Computed values

r2SCAN ΔSCF on r2SCAN+rVV10 geometries run on hydroxylated anatase TiO2(001), with 4.7 terminal OH per nm², surface Ti atom (bonded to 4 O, and to 2 N of the adsorbate; 1.4 Å below the adsorbate-free surface's top heavy atom) beside the adsorbed product of the step OH* + N2H4 → NHNH2* + H2O, coverage 0.78 per nm² (remark: the real surface's full reconstruction is left out; the product may have lower forms; less sure for a transition metal in a compound) finished: Ti 2p3/2 CLS relative to the substrate component = -0.69 eV, Ti 2p3/2 initial-state shift vs. the substrate line = -0.83 eV, final-state contribution to the Ti 2p3/2 core-level shift relative to the substrate peak = 0.14 eV